Calculated properties

When Ba<sub>16</sub>Hf<sub>7</sub>WO<sub>32</sub> (P4/mmm) is calculated with PBE0, the E<sub>form</sub> is -3.15 eV atom⁻¹.

We ran r2SCAN+rVV10 on cadmium pyroantimonate (Fd-3m) and found that its E<sub>form</sub> is -1.61 eV atom⁻¹.

When Mn<sub>6</sub>Fe<sub>7</sub> (I4/mmm) is calculated with r2SCAN, the E<sub>form</sub> is 0.02 eV atom⁻¹.

When Ca5Al6O14 (Cmc21) is calculated with HSE06, the E<sub>form</sub> is -3.15 eV atom⁻¹.

We ran r2SCAN on MnZn<sub>5</sub> (Cmmm) and found that its E<sub>form</sub> is -0.06 eV atom⁻¹.

We ran r2SCAN on La<sub>8</sub>Ir<sub>24</sub>AuAl<sub>15</sub> (Cmm2) and found that its E<sub>form</sub> is -0.87 eV atom⁻¹.

When BiTiNbO<sub>6</sub> (Pna2<sub>1</sub>) is calculated with HSE06, the E<sub>form</sub> is -2.48 eV atom⁻¹.

We ran r2SCAN on ScAgSn<sub>2</sub> (P4/mmm) and found that its E<sub>form</sub> is -0.32 eV atom⁻¹.

When Zr8GeSi7O32 (I-4) is calculated with PBE0, the E<sub>form</sub> is -3.15 eV atom⁻¹.

We ran r2SCAN on Ag3AsSe4 (Pmn21) and found that its E<sub>form</sub> is -0.11 eV atom⁻¹.

When CoSc<sub>16</sub>Ge<sub>15</sub>O<sub>56</sub> (R-3m) is calculated with r2SCAN, the E<sub>form</sub> is -2.74 eV atom⁻¹.

We ran r2SCAN+rVV10 on RbAuS<sub>3</sub> (C2/c) and found that its E<sub>form</sub> is -0.53 eV atom⁻¹.

When Pd<sub>5</sub>Te (C2/m) is calculated with r2SCAN, the E<sub>form</sub> is -0.21 eV atom⁻¹.

When gallium(III) nitride is calculated with r2SCAN, the E<sub>form</sub> is -0.64 eV atom⁻¹. Experiment gives GaN (P63mc) a formation enthalpy of -37.7 kcal/mol (N2 equilibrium pressure).

We ran r2SCAN on Ag24SeS7F8 (R3) and found that its E<sub>form</sub> is -0.56 eV atom⁻¹.

When SbTeSe<sub>4</sub> (P2/m) is calculated with optB86b-vdW, the E<sub>form</sub> is -0.08 eV atom⁻¹.

We ran r2SCAN on TmBi<sub>2</sub>O<sub>4</sub>Br (P4/mmm) and found that its E<sub>form</sub> is -2.21 eV atom⁻¹.

When Ni<sub>14</sub>Pd<sub>2</sub>Si<sub>16</sub>B (P1) (without spin polarization) is calculated with r2SCAN, the E<sub>form</sub> is -0.39 eV atom⁻¹.

When Hf<sub>3</sub>Mn<sub>2</sub>Ga<sub>6</sub> (Pmmn) is calculated with r2SCAN, the E<sub>form</sub> is -0.46 eV atom⁻¹.

We ran r2SCAN+U on FeAl2O4 (I41/amd) and found that its E<sub>form</sub> is -2.86 eV atom⁻¹. Experiment gives FeAl2O4 (Fd-3m) a formation enthalpy of -470 kcal/mol (298 K).

We ran r2SCAN on Y3Ag4Al4 (Immm) and found that its E<sub>form</sub> is -0.37 eV atom⁻¹.

When In<sub>2</sub>V<sub>2</sub>O<sub>7</sub> (Cm) is calculated with HSEsol, the E<sub>form</sub> is -2.19 eV atom⁻¹.

We ran r2SCAN on Th2AuGa3 (P-6m2) and found that its E<sub>form</sub> is -0.70 eV atom⁻¹.

We ran r2SCAN on CdZn<sub>2</sub>Se<sub>3</sub> (Cc) and found that its E<sub>form</sub> is -0.81 eV atom⁻¹.

When ScIn<sub>3</sub>S<sub>6</sub> (I4<sub>1</sub>/amd) is calculated with r2SCAN, the E<sub>form</sub> is -1.10 eV atom⁻¹.

When scandium trifluoride (P6/mmm) is calculated with r2SCAN+rVV10, the E<sub>form</sub> is -4.26 eV atom⁻¹. When ScF3 (Pm-3m) is measured, the formation enthalpy is -389.4 kcal/mol (298 K).

We ran r2SCAN0 on Lu<sub>8</sub>Y<sub>7</sub>VO<sub>24</sub> (P-3m1) and found that its E<sub>form</sub> is -3.75 eV atom⁻¹.

When AgZn<sub>2</sub>BO<sub>4</sub> (I-42m) is calculated with r2SCAN, the E<sub>form</sub> is -1.63 eV atom⁻¹.

When ordered CaSe<sub>0.5</sub>S<sub>0.5</sub> (I-42d) is calculated with r2SCAN+rVV10, the E<sub>form</sub> is -2.06 eV atom⁻¹.

We ran r2SCAN+rVV10 on SrSn<sub>2</sub>P<sub>2</sub> (R-3m) and found that its E<sub>form</sub> is -0.62 eV atom⁻¹.

We ran r2SCAN on KAu<sub>2</sub>Cd<sub>3</sub> (C2/m) and found that its E<sub>form</sub> is -0.23 eV atom⁻¹.

We ran r2SCAN+rVV10 on KSmSe<sub>2</sub> (R-3m) and found that its E<sub>form</sub> is -2.05 eV atom⁻¹.